DFT results

| crystal | symmetry | system | theory | remark | top optical phonon [cm⁻¹] |
|---|---|---|---|---|---|
| Na₄KCl₅ | R3̄m | - | HSE06 hybrid DFT | without LO-TO splitting | 237 |
| Pb₂TiHf₃ | Fmm2 | - | r2SCAN meta-GGA | without LO-TO splitting | 241 |
| Cu₃PSe₄ | P4̄3m | - | GGA-PBEsol | without LO-TO splitting | 309 |
| Bi₂Ca₃Ba₃SbH₃ | R32 | under 4 GPa | r2SCAN meta-GGA | without LO-TO splitting | 993 |
| Y₃NO₃ | R3̄m | - | GGA-PBEsol | without LO-TO splitting | 646 |
| ZrCdAg₂S₄ | I4̄2m | (100) in-plane biaxial strain of -1.5% | PET-MAD-S 1.6 (machine-learned potential) | without LO-TO splitting | 365 |
| titanite-type CaGe2O5 | C2/c | -3% uniaxial strain along [010] | r2SCAN meta-GGA | without LO-TO splitting | 889 |
| K₃FrBr₄ | Cmmm | cell parameters taken from FrK₃Cl₄ | r2SCAN meta-GGA | without LO-TO splitting | 172 |